| compound | space group | case | functional | remark | result |
|---|---|---|---|---|---|
| CdIn2GeN4 | I-42m, #121 | neutral Ge monovacancy (VGe), 32-atom simulation cell | DFT (LDA) | - | total spin magnetic moment of the cell 3.926 Bohr magnetons; maximum local spin moment 0.820 Bohr magnetons |
| MnGa | R-3m | Si substituting for Ga (site 1 of 3), 1 in 13 | hybrid DFT (HSE06) | doubtful | total spin magnetic moment of the cell 43.21 Bohr magnetons |
| CdZnIn4O8 | R3m | neutral Zn vacancy, 56-atom cell | r²SCAN+D4 | - | total spin magnetic moment of the cell 2 Bohr magnetons; maximum local spin moment 0.141 Bohr magnetons |
| hafnium germanate | I41/a, #88 | Cr substitutional on Ge (CrGe), substitution level 1/4 | N12 | - | total spin magnetic moment of the cell 2 Bohr magnetons; maximum local spin moment 1.728 Bohr magnetons |
| Cs3PoSe | P-6, #174 | Sb substitutional on Po (SbPo) (site 2 of 2), substitution level 1/6 | optB86b-vdW | - | total spin magnetic moment of the cell 0.998 Bohr magnetons; maximum local spin moment 0.270 Bohr magnetons |
| TiO2-II | Pbcn | Na substituting for Ti, 1 in 8 | PBEsol+U | doubtful: the moment doesn't fit the electron count, so bands are partly filled on this k-mesh | total spin magnetic moment of the cell 1.969 Bohr magnetons; maximum local spin moment 0.550 Bohr magnetons |
| Ba3Mn2WO9 | P-3m1, #164 | neutral Mn monovacancy (VMn), 30-atom simulation cell | BEEF-vdW | - | total spin magnetic moment of the cell 9.001 Bohr magnetons; maximum local spin moment 2.766 Bohr magnetons |
| lithium manganate(V) | Pmn21, #31 | F substitutional on O (FO) (site 1 of 3), 6.25% F substitution | PBEsol+U | - | total spin magnetic moment of the cell 9 Bohr magnetons; maximum local spin moment 3.054 Bohr magnetons |
| K5AuO2Te | P4/mmm | Pb substituting for Au, 1 in 4 | DFT-PBEsol | - | total spin magnetic moment of the cell 1 Bohr magnetons; maximum local spin moment 0.066 Bohr magnetons |
| 4H-silicon carbide | P63mc, #186 | W substitutional on Si (WSi) (site 1 of 2), substitution level 1/16 | TASK | - | total spin magnetic moment of the cell 2 Bohr magnetons; maximum local spin moment 1.379 Bohr magnetons |
| PbTl2OsO6 | R-3 | Zr substituting for Tl, 1 in 6 | PBEsol+SOC | doubtful: the moment doesn't fit the electron count, so bands are partly filled on this k-mesh | total spin magnetic moment of the cell 0.633 Bohr magnetons; maximum local spin moment 0.257 Bohr magnetons; magnitude of the largest atomic orbital magnetic moment 0.058 Bohr magnetons |
| KCuTe | P63/mmc, #194 | Cd substitutional on Cu (CdCu), substitution level 1/8 | DD-RSH-CAM | doubtful | total spin magnetic moment of the cell 0.000 Bohr magnetons; maximum local spin moment 0.000 Bohr magnetons |
| Zr3GeO8 | I-42m, #121 | neutral Li interstitial (Li(i)), 24-atom simulation cell | DFT-PBEsol | doubtful: the moment doesn't fit the electron count, so bands are partly filled on this k-mesh | total spin magnetic moment of the cell 0.827 Bohr magnetons; maximum local spin moment 0.088 Bohr magnetons |
| paratellurite (tellurium dioxide) | - | Ir substitutional on Te (IrTe), 12.5% Ir substitution | DFT-PBEsol | - | total spin magnetic moment of the cell 1 Bohr magnetons; maximum local spin moment 0.466 Bohr magnetons |
| calcium fluoride | Fm-3m, #225 | Mn substitutional on Ca (MnCa), substitution level 1/8 | GAM | - | total spin magnetic moment of the cell 5 Bohr magnetons; maximum local spin moment 4.669 Bohr magnetons |
| CdSnZn2Te4 | I-4, #82 | Ga substitutional on Cd (GaCd), substitution level 1/4 | PBE0 | doubtful | total spin magnetic moment of the cell 1 Bohr magnetons |
| Ga4PAs3 | P3m1, #156 | neutral P-on-Ga antisite (PGa) (site 6 of 8), 48-atom simulation cell | r²SCAN+D3(BJ) | - | total spin magnetic moment of the cell 0.000 Bohr magnetons; maximum local spin moment 0.000 Bohr magnetons |
| Lu2MnSe4 | Fd-3m, #227 | S substitutional on Se (SSe), 6.25% S substitution | BEEF-vdW | - | total spin magnetic moment of the cell 20 Bohr magnetons; maximum local spin moment 4.284 Bohr magnetons |
| LiLa2FeO6 | R-3, #148 | Lu substitutional on La (LuLa), 25% Lu substitution | LDA+U | not the ground state | total spin magnetic moment of the cell 6 Bohr magnetons; maximum local spin moment 2.752 Bohr magnetons |
| Ba2BiTaO6 | R-3, #148 | Rh substitutional on Ta (RhTa), substitution level 1/4 | vdW-DF-C09 | - | total spin magnetic moment of the cell 1.997 Bohr magnetons; maximum local spin moment 1.000 Bohr magnetons |
| MgLa2O4 | Cmce, #64 | Cu substitutional on Mg (CuMg), substitution level 1/4 | vdW-DF-cx | - | total spin magnetic moment of the cell 1 Bohr magnetons; maximum local spin moment 0.557 Bohr magnetons |
| GaAl5P2As4 | P3m1 | neutral Al vacancy (site 2 of 5), 48-atom cell | HLE16 | doubtful: the moment doesn't fit the electron count, so bands are partly filled on this k-mesh | total spin magnetic moment of the cell 1.224 Bohr magnetons; maximum local spin moment 0.392 Bohr magnetons |
| MgVO3 | Cmcm, #63 | Ni substitutional on vanadium (Ni(V)), 16.7% Ni substitution | MS0 | - | total spin magnetic moment of the cell 7 Bohr magnetons; maximum local spin moment 1.879 Bohr magnetons |
| Rb2VAs2 | Ibam, #72 | Bi substitutional on vanadium (Bi(V)), substitution level 1/6 | r²SCAN+rVV10 | - | total spin magnetic moment of the cell 4 Bohr magnetons; maximum local spin moment 1.380 Bohr magnetons |
| YGaSe2 | R-3m, #166 | neutral Se-on-Ga antisite (SeGa), 28-atom simulation cell | DFT (LDA) | - | total spin magnetic moment of the cell 2.937 Bohr magnetons; maximum local spin moment 1.083 Bohr magnetons |
| CsBaIrH6 | F-43m, #216 | Sn substitutional on Ir (SnIr), substitution level 1/8 | DFT (LDA) | doubtful: the moment doesn't fit the electron count, so bands are partly filled on this k-mesh | total spin magnetic moment of the cell 0.718 Bohr magnetons; maximum local spin moment 0.018 Bohr magnetons |
| RaMnTeO6 | P312, #149 | neutral Mn self-interstitial (Mn(i)), 27-atom simulation cell | PBEsol+U | - | total spin magnetic moment of the cell 16 Bohr magnetons; maximum local spin moment 4.520 Bohr magnetons |
| Ba2LaTaO6 | C2/m, #12 | Hf substitutional on La (HfLa), substitution level 1/4 | DFT-PBEsol | doubtful | total spin magnetic moment of the cell 0.382 Bohr magnetons; maximum local spin moment 0.055 Bohr magnetons |
| Ni7Zn | Fm-3m, #225 | neutral O interstitial (O(i)), 32-atom simulation cell | DFT (r2SCAN) | doubtful | total spin magnetic moment of the cell 16.19 Bohr magnetons |
| rhombohedral UCaO4 | - | neutral U monovacancy (VU), 24-atom simulation cell | DFT (r2SCAN) | - | total spin magnetic moment of the cell 6 Bohr magnetons; maximum local spin moment 0.841 Bohr magnetons |
| zinc metasilicate | Ibam, #72 | Ga substitutional on Si (GaSi), substitution level 1/12 | DFT-PBEsol | - | total spin magnetic moment of the cell 0.901 Bohr magnetons; maximum local spin moment 0.199 Bohr magnetons |
| stannite Cu2ZnSiS4 | I-42m | Ga substituting for Zn, 1 in 4 | DFT (r2SCAN) | doubtful | total spin magnetic moment of the cell 0.111 Bohr magnetons; maximum local spin moment 0.029 Bohr magnetons |